Task: estimate the r2SCAN with HSE06's shift result for amorphous C39H34Si27 at 1.795 g/cm³ (remark: a learned potential made the glass; this method failed a lab check: refractive index).
Answer: n(633 nm) 2.088

Q: What does r2SCAN with HSE06's shift give for a-Ga30.2In6.5Zn4.1O59.2 (remark: a learned potential made the glass)?
A: The n(633 nm) is 1.957.